Calculated properties

Formula, System, Functional, "Electron binding energy of occupied level 7, numbered downward from the highest with degenerate levels taken together [eV]"
gaseous HNMe2, name: dimethylamine, G0W0@ωB97X-D3(BJ)//ωB97X-D3(BJ), 16.9